Simulation summary

gaseous SiCl3(OH)⁺ (doublet, cation of: trichloro(hydroxy)silane) was studied in ωB97X-D3(BJ), where its highest Hirshfeld-partitioned spin population at a single Cl center equals 0.49 and its spin population (Hirshfeld) of the hydroxido ligand equals 0.00.